Computed values

zinc- and silicon-codoped wurtzite GaN, with 16.7% and 16.7% of cation sites occupied, respectively, (0001) film, 0% epitaxial strain, one Ga₃₂Zn₈Si₈N₄₈ SQS supercell by r2SCAN+rVV10 → effective coordination number of gallium 3.9, mean interatomic distance from Ga to its bonded neighbors 1.935 Å, effective coordination number of zinc 3.9, mean interatomic distance from Zn to its bonded neighbors 2.007 Å, effective coordination number of silicon 3.9, mean interatomic distance from Si to its bonded neighbors 1.772 Å
AlF adlayer on the Al-terminated Al₃Ti(110) surface, supercell area of 1.4 nm² by rev-vdW-DF2 → work function at a coverage of 8.6 per nm² 4.56 eV, average net Bader charge on each adsorbate at 8.6 nm^-2 -0.12 e
gaseous IrH(PF3)4 by PBE0-D3(BJ) → R(Ir-H), central atom-ligand 1.625 Å, shortest Ir–P bond distance between the central atom and a ligand 2.204 Å, largest Ir-P separation between central Ir and a ligand P 2.228 Å, q_IAO of the central Ir 0.02 e, Q_Bader of the central Ir -0.26 e
W on Ga's site with added H near the interface of amorphous Al2O3 on amorphous InGa3Zn2O8, 6.3 Å into the amorphous InGa3Zn2O8 from interface 1 by DFT-HSE06 (remark: one site in one model) → M_tot (spin) for charge state +3 1 μB, largest local magnetic moment by Hirshfeld analysis, on W, charge state +3 0.78 μB
Si₃Ge in the P-4m2 structure with 3.12% substitution of Ge by As (3.8×10²⁰ cm⁻³), non-SOC calculation, ordered alloy host at its undoped r2SCAN lattice constants, periodic neutral impurity array by DFT-r2SCAN (remark: not checked against measurements; the sampled k-points may miss some valleys) → height of the Fermi level above the conduction band bottom in the undoped crystal with the same free-electron density and a uniform neutralising background 0.298 eV
reaction [In(H₂O)₆]³⁺ + HS⁻ ⇌ [In(HS)(H₂O)₅]²⁺ + H₂O in aqueous solution, ligand, in any protonation state: sulfide by ωB97M-V/SMD//B3LYP-D4 with no outer waters (remark: this method missed its lab check; the method's mean absolute error on like measurements is 8.1 log units) → lg K for complex formation at 25 °C 21.3, standard reaction free energy ΔG° at 25 °C -121.5 kJ mol⁻¹
formation of SiH₃SiH₂* and SiH₃* from Si₃H₈* on the Ni/Si-terminated (111) facet of NiSi already carrying 2.6 Si adatoms per nm², supercell area of 1.16 nm² by harmonic transition-state theory on optB88-vdW//rev-vdW-DF2 (remark: the same calculation in rev-vdW-DF2 missed its lab check on clean surfaces' barriers; DFT didn't follow the whole path) → log10(kf/s⁻¹) at 200 °C 3.0, log10(kf/s⁻¹) at 300 °C 4.3, log10(kf/s⁻¹) at 400 °C 5.2, log10 of the reverse rate coefficient in s⁻¹ per surface site at 300 °C, for unit coverages of the reacting species -3.6, base-10 logarithm of the reactive sticking coefficient at 300 °C -6.8
Cl atom transfer from adsorbed Al(CH₃)ClI to the Al-terminated Al₃Ta(110) surface, leaving Al(CH₃)I* by harmonic transition-state theory on rev-vdW-DF2 (remark: this method missed its lab check on barriers; no saddle was found on the path) → log10(kf/s⁻¹) at 200 °C 8.9, log10(kf/s⁻¹) at 300 °C 9.8, log10(kf/s⁻¹) at 400 °C 10.5, base-10 logarithm of the reactive sticking coefficient at 300 °C 0.0
SiMe3(NEt2) adsorbed on 4H-SiC(0001), with one OH on each top Si atom, adsorbed as the whole molecule, 1.02 per square nanometre by r2SCAN+rVV10 (remark: an idealized termination) → deformation energy of the substrate 0.02 eV, adsorbate preparation energy 0.02 eV, interaction energy between the distorted adsorbate and distorted surface -0.64 eV, nonlocal dispersion contribution to the adsorption energy -0.47 eV
zinc-blende SiGe, Si-site vacancy neighboring Ge-site B, ordered alloy, total magnetic moment 1 μB for q = 0 and 2 μB for q = -1 by DFT-r2SCAN (remark: the spin is unsure; such values missed their lab check) → free-to-bound emission linewidth at 0 K (electron capture in charge state 0) 0.08 eV, full width at half maximum of the emission band at 0 K for hole capture at charge -1 0.03 eV
amorphous InGaZnO4 of low density (5.24 g/cm³), O atom (bonded to 1 In, 1 Ga and 2 Zn; 3.78 Å from the defect) at interstitial H (charge -1; as a hydroxyl; nearest metals Ga at 2.3 Å, Zn at 2.6 Å, Ga at 2.7 Å, Ga at 3.0 Å and In at 3.6 Å) by LAK on r2SCAN geometries (remark: such values missed their lab check; a learned potential made the glass; metals trap two of the electrons, and in HSE06 such forms are almost never as stable as charge +1) → NQCC C_Q for ¹⁷O 2.74 MHz
Hf(NEtMe)4 adsorbed on bare AlN(10-10), adsorbed as the whole molecule, 0.59 per square nanometre by r2SCAN+rVV10 (remark: not checked against measurements; partly dissociated, with a bond stretched by over 18%; at best metastable, as a reacted form is lower in r2SCAN+rVV10) → adsorption energy (negative if bound) -5.41 eV
the reaction CH2C(CH2)OH* → CH2C(CH)OH* + H* on Ni(111) by rev-vdW-DF2 → carbon-hydrogen distance in the activated complex (bond being broken) 1.73 Å, abs(ν_imag) at the TS, rigid slab 802 cm⁻¹, q_Bader(ads) at the TS -0.48 e, ΔE_ZPE‡ for the forward reaction -0.13 eV
fragmentation of adsorbed CH₃N(CH)CH₂ into CH₃NCH₂ and CH adspecies on Al-terminated RuAl(100) by rev-vdW-DF2 (remark: not checked against measurements) → ΔEr (each adsorbed species calculated separately) 0.37 eV
Mo in place of one Si atom 0.6 Å below the Si-terminated C54-TiSi2(111) surface, axes a < b < c by r2SCAN+rVV10 on rescaled rev-vdW-DF2 geometries (remark: the same calculation in rev-vdW-DF2 missed its lab check on pure metals; the clean surface is partly reconstructed) → E_sub (Mo replacing Si, solid Mo and Si as references) 2.26 eV, segregation energy E_seg with respect to the same type of site at a depth of 4.4 Å (negative if this site is favoured) 0.59 eV
clean TaC(100) surface with an adsorbed Pt_6 cluster, minimum-energy configuration found, non-reacted with the surface by DFT-PBEsol (remark: the same calculation in r2SCAN+rVV10 missed its lab check; the program warned about an electronic state) → mean adsorption energy per atom relative to free atoms (positive = exothermic) 6.01 eV
gas-phase reaction As(OEt)3 + H2O → As(OH)(OEt)2 + EtOH by ωB97M-V → imaginary frequency of the transition state (absolute value) 148 cm⁻¹, internuclear distance of the partially broken O-H bond in the activated complex 1.544 Å, internuclear distance of the partially broken As-O bond in the activated complex 2.072 Å, O-H distance of the forming bond at the TS 1.017 Å, As-O distance of the forming bond at the TS 2.123 Å
HCOO on Pt(111), supercell area of 1.29 nm² by optB88-vdW//rev-vdW-DF2 (remark: at best metastable in rev-vdW-DF2; a forced packing, past saturation) → average formation energy ΔE_form per adsorbed species at 10.9 adsorbates/nm², with gaseous H₂O, CH₄ and H₂ as references 2.52 eV
YRh₃Si₂ (space group Imma, no. 74), relaxed using the r2SCAN functional, c the shortest axis and b the longest by DFT-r2SCAN → ballistic-limit conductance per cross-sectional area, current crossing the (001) plane 0.142 ×10¹⁵ S/m², ballistic-limit conductance per cross-sectional area, current crossing the (100) plane 0.284 ×10¹⁵ S/m², ballistic-limit conductance per cross-sectional area, current crossing the (010) plane 0.142 ×10¹⁵ S/m², ballistic-limit conductance per cross-sectional area, current crossing the (110) plane 0.247 ×10¹⁵ S/m², ballistic-limit conductance per cross-sectional area, current crossing the (101) plane 0.212 ×10¹⁵ S/m², ballistic-limit conductance per cross-sectional area, current crossing the (011) plane 0.145 ×10¹⁵ S/m²
amorphous In-Ga oxide (In:Ga = 3:1), In atom (bonded to 5 O; 3.83 Å from the defect) at an O vacancy holding two H (charge 0; as two H on metals; the missing O was bonded to 1 In and 2 Ga; nearest metals Ga at 1.9 Å, Ga at 2.0 Å, In at 2.3 Å, In at 3.2 Å and Ga at 3.2 Å) by DFT-r2SCAN (remark: not checked against measurements; a learned potential made the glass; with the core hole its sign may differ) → initial-state chemical shift of the In 1s binding energy from its mean in the defect-free film -0.15 eV, initial-state contribution to the In 1s binding energy shift, referenced to the same atom with no defect present 0.12 eV
O-deficient monoclinic Hf₀.₅Zr₀.₅O₂ (P21/c) with 3.12% of O sites vacant and uncompensated, 0% biaxial strain relative to the polar phase's (001) plane, lowest-energy orientation for this phase, one Hf₁₆Zr₁₆O₆₂ SQS cell by HSE06 on r2SCAN+rVV10 geometries (remark: not checked against measurements) → calculated energy band gap (counting any defect levels) 1.8 eV
adsorbate-free Ru(0001), Cl atom (bonded to 3 Ru of the surface) of reacted HfCp2Cl2 (split into C10H10ClHf (on Ru) and Cl (on Ru)), adsorbed at an areal density of 0.99/nm² by PBEsol ΔSCF on r2SCAN+rVV10 geometries (remark: its lab check passed, but had no case like this; other products may be lower) → Fermi-referenced Cl 2p3/2 XPS binding energy calibrated to a single measured peak 199.08 eV
C₂H₅* dissociation to CH₃* + CH₂* on Si-terminated MoSi₂(112) (tetragonal phase) by rev-vdW-DF2 (remark: not checked against measurements) → ΔEr (each adsorbed species calculated separately) -0.01 eV
Si(100)-(2×1) with the dangling bond of every dimer atom saturated by one H, C atom (in C10H14IrO4; bonded to H and 2 C; one of 2 alike) of the adsorbed product of the step Si-H* + Ir(acac)3 → Si-Ir(acac)2* + Hacac, adsorbed at an areal density of 0.85/nm² by r2SCAN+rVV10 (remark: the product may have lower forms) → bond distance R(C–H) 1.08 Å, d(C–C) 1.40 Å, Δz above the uppermost heavy atom of the adsorbate-free surface 3.2 Å
α-cristobalite SiO₂(101) with a single-silanol density of 4.9 nm⁻², band of the O-H stretch of weakly hydrogen-bonded OH bonded to Si (3 modes per cell) at the reacting site before the step O-H* + Si(nPr)(OMe)3 → O-Si(nPr)(OMe)2* + MeOH, 1.6 nm² surface cell by rev-vdW-DF2 → mean bond distance of the stretching bonds 0.981 Å
amorphous In-Zn oxide (In:Zn = 1:1), O atom (neighbours Zn at 1.96 Å (which has 4 O), In at 2.12 Å (5 O), In at 2.13 Å (5 O), In at 2.23 Å (5 O); 3.53 Å from the defect) at an O vacancy (charge +2; the missing O was bonded to 4 In; nearest metals In at 1.8 Å, In at 2.3 Å, In at 2.7 Å, In at 2.7 Å and In at 3.4 Å), 1 eV broadening, energy scale calibrated to ZnO's measured peak by r2SCAN with half a core hole (remark: not checked against measurements; a learned potential made the glass; the structure isn't a minimum in HSE06; includes a lasting rearrangement of the glass) → O K-edge XANES peak height (absolute cross section, peak 1 of 2) 1.08 Mb, absolute height of the 2nd of 2 peaks in the oxygen K-edge absorption spectrum 0.98 Mb
gaseous PbCl2⁻, doublet, anion of: lead dichloride by ωB97X-D3(BJ) → harmonic wavenumber of normal mode 1 of 3 in order of increasing frequency 78 cm⁻¹, harmonic wavenumber of normal mode 2 of 3 in order of increasing frequency 239 cm⁻¹, harmonic wavenumber of normal mode 3 of 3 in order of increasing frequency 261 cm⁻¹
N on O's site in amorphous In-Ga-Zn oxide (In:Ga:Zn = 1:1:4), at an O site originally bonded to Ga at 1.82 Å, Zn at 1.89 Å, Zn at 1.92 Å, Fermi level at the conduction band minimum, against ½N2 and ½O2 by DD-PBE0 (remark: a learned potential made the glass; not checked against measurements, and a related check on crystals missed; one site in one model) → E_form, charge state +1 6.57 eV, E_form, charge state -1 4.17 eV
gaseous GaH3(NH3), name: amminetrihydridogallium by ωB97X-D3(BJ) → ZPVE 1.611 eV, lowest harmonic vibrational frequency 114 cm⁻¹, highest vibrational frequency in the harmonic approximation 3628 cm⁻¹
(Y, P) co-doped monoclinic HfO₂ (P21/c) with 9.38% Y and 9.38% P on the cation sites, fully relaxed Hf₂₆Y₃P₃O₆₄ supercell, one special quasi-random structure by r2SCAN+rVV10 → direction-averaged clamped-strain static permittivity 17.4, smallest principal component of the clamped static dielectric tensor 15.0, second-largest principal static permittivity at constant strain 15.8, largest principal static dielectric constant at fixed strain 21.3
MgO (space group Fm-3m), Pd on Mg's site by DFT-HSE06 (remark: less sure for a partly filled d or f shell; the host's gap may be too narrow) → double donor level (+/2+) above Ev 1.70 eV, double donor level (+/2+) below Ec 4.84 eV, donor level (0/+) above Ev 2.22 eV, donor level (0/+) below Ec 4.32 eV, acceptor level (-/0) above Ev 4.26 eV, acceptor level (-/0) below Ec 2.28 eV
gas-phase dissociative electron attachment e⁻ + GeMeCl → GeCl + CH3⁻ by CCSD(T)//ωB97X-D3(BJ) (remark: not checked against measurements) → thermodynamic threshold energy at 0 K 2.66 eV